First-principles data

compound; case; theory; remark; result
slab of Si(111) whose top-layer atoms are each capped with one H; etch step (*Si)SiF3 + HF(g) + H2O(g) → *SiH + H2O(g) + SiF4(g) (HF breaking the last Si-Si back bond, with H2O as the proton's relay), 1.15 nm² cell; transition-state theory on rev-vdW-DF2//r2SCAN+rVV10; "r2SCAN+rVV10 missed its lab check on barriers; a lower path may exist"; "log10 of the forward rate constant (s⁻¹) at 25 °C, starting from the adsorbed reactant -14.5; log10 of the forward rate constant (s⁻¹) at 250 °C, starting from the adsorbed reactant -3.8; log10 of the forward rate constant (s⁻¹) at 600 °C, starting from the adsorbed reactant 1.9"
α-cristobalite SiO2(101) terminated by 4.9 non-geminal single silanol groups per nm²; "reaction O-Hf(NEtMe)3* + H2Se → O-Hf(NEtMe)2(SeH)* + HNEtMe (co-reactant's ligand exchange; following O-H* + Hf(NEtMe)4 → O-Hf(NEtMe)3* + HNEtMe; the grafted Hf is bonded to one O and one OH of the surface), 1.63 nm² cell"; transition-state theory on ωB97M-V//r2SCAN+rVV10; "r2SCAN+rVV10 missed its lab check on barriers; a lower path may exist"; "base-10 logarithm of the rate constant (s⁻¹) at 300 °C, with the adsorbed state as the initial state 5.8; base-10 logarithm of the rate constant (s⁻¹) at 400 °C, with the adsorbed state as the initial state 6.8"
otherwise bare Si(001)-2×1 with a single-atomic-layer Ge termination; "reaction GeH2* → Ge* + H2(g) (elimination from an adsorbed fragment; the group's H leaves with one of its own H atoms) bridging the two atoms of one dimer (Ge and Ge), 2.36 nm² cell"; transition-state theory on r2SCAN+rVV10; "not checked against measurements; the surface rearranged as it relaxed"; "common logarithm of the reaction rate constant over the barrier (s⁻¹) at T = 400 °C 5.3; common logarithm of the reaction rate constant over the barrier (s⁻¹) at T = 600 °C 7.1; common logarithm of the reaction rate constant over the barrier (s⁻¹) at T = 800 °C 8.2; common logarithm of the reaction rate constant over the barrier (s⁻¹) at T = 1000 °C 8.9"